## amorphous InGaZnO4 generated with a cooling rate of 3 K/ps, O atom (bonded to 3 In and 1 Ga; 3.32 Å from the defect) at an O vacancy (charge +2; the missing O was bonded to 3 In; nearest metals In at 1.9 Å, In at 2.3 Å, In at 2.3 Å, Ga at 3.0 Å and Ga at 3.5 Å)
LAK on r²SCAN geometries results
remark: such values missed their lab check; a learned potential made the glass
¹⁷O quadrupole coupling C_Q (eQV_zz/h): 2.49 MHz